Calculated properties

Within r2SCAN+U+rVV10, orthorhombic KMnO2 in Pnma is found to have a computed energy gap of 2.49 eV.
Within DFT-PBE, tetragonal MgFe2Ge2 in I4/mmm is found to have a computed energy gap of 0.00 eV.
cubic perovskite RbMgF3 in Pm-3m was studied in G0W0 with spin-orbit coupling, where its computed energy gap equals 12.22 eV.
Within DFT-HSE06, β-Bi2Ti4O11 is found to have a computed energy gap of 3.53 eV. In the lab, Bi2Ti4O11 (monoclinic, C2/c) shows an optical gap of 3.24 eV (powder, UV-Vis diffuse reflectance).
CoF3 in Cmmm was studied in DFT-HSE06, where its computed energy gap equals 3.46 eV.
cubic Rb2AgIrCl6 in Fm-3m was studied in r2SCAN+rVV10, where its computed energy gap equals 1.08 eV.
Within DD-r2SCANH with spin-orbit coupling, rhombohedral PbPtF6 in R-3m is found to have a computed energy gap of 5.40 eV.
Within DFT-r2SCAN, rhombohedral Lu2Ni8Be9 in R-3m is found to have a computed energy gap of 0.00 eV.
orthorhombic TiNbN3 in Cmcm was studied in DFT-HSE06, where its computed energy gap equals 0.00 eV.
Within DFT-r2SCAN, LuZnPSe in P3m1 is found to have a computed energy gap of 1.21 eV.
Within DFT-HSE06, rhombohedral Li6PN in R-3m is found to have a computed energy gap of 1.89 eV.
Within an optimally tuned hybrid with spin-orbit coupling, monoclinic Rb2PH2 in Cm is found to have a computed energy gap of 3.03 eV.